Simulation summary

1. tungsten disilicide, thin (001)-oriented layer, about 12 Å thick, with As for the outermost Si: DFT (PBEsol) workfunction 4.95 eV
2. Ca2CuO2Cl2 (space group I4/mmm), (100) surface, 7.7 Å film: DFT (PBEsol) workfunction 5.06 eV
3. (101)-oriented Pb2Pd surface (space group I4/mcm, no. 140), 4.5 Å film: DFT (PBEsol) workfunction 4.14 eV
4. (100)-oriented Mn2CaGe2 surface (space group I4/mmm, no. 139), 3.9 Å film: DFT-LDA workfunction 3.87 eV
5. (111)-oriented CaF2-type cobalt disilicide surface, 9.3 Å film: optB86b-vdW workfunction 5.34 eV; vs expt.: CoSi2 (Fm-3m): work function = 4.62 eV (polycrystal)
6. (11-20)-oriented CuCo surface (space group P-6m2, no. 187), 8.6 Å film: DFT (PBE) workfunction 3.92 eV
7. TiNbN2 (space group I41/amd), (001) surface, 6.4 Å film: DFT-LDA (remark: doubtful) workfunction 3.26 eV
8. Sr2N (space group R-3m), (11-20) surface, 9.5 Å film: r2SCAN meta-GGA workfunction 2.18 eV
9. Cu3Sn, (0001) film, about 9 Å thick, with Au for the outermost Sn: PW91 workfunction 4.79 eV
10. (110)-oriented NiNbSi surface (space group F-43m, no. 216), 9.9 Å film: optB88-vdW workfunction 4.43 eV
11. MoGeSi (space group Cmmm), (010) surface, 12.1 Å film: DFT (PBE) workfunction 4.36 eV
12. (010)-oriented ordered WGe0.5Si1.5 surface (space group Amm2, no. 38), 9.1 Å film: DFT-LDA workfunction 4.51 eV
13. WC-type NbN (space group P-6m2), (11-20) surface, 7.3 Å film: DFT (PBEsol) workfunction 4.14 eV; vs expt.: NbN (phase not stated): work function = 3.92 eV
14. (010)-oriented Sn2CuPt surface (space group Pnnm, no. 58), 14.1 Å film: DFT (PBEsol) workfunction 4.43 eV
15. (11-20)-oriented PbSiGe2 surface (space group R3m, no. 160), 10.4 Å film: DFT-LDA workfunction 4.67 eV
16. (110)-oriented Ni3Fe2Mn surface (space group Pmmm, no. 47), 6.1 Å film: DFT (PBEsol) workfunction 4.91 eV